{"formula": "intermetallic Pt3Al", "sg": "P4/mbm, #127", "xc": "rev-vdW-DF2", "energy above this structure for a polymorph in space group Pm-3m [eV atom⁻¹]": 0.019, "energy above this structure for a polymorph in space group I4/mcm [eV atom⁻¹]": 0.002}
{"formula": "D023 ZrAl3", "sg": "I4/mmm, #139", "xc": "rev-vdW-DF2", "energy above this structure for a polymorph in space group Pm-3m [eV atom⁻¹]": 0.027}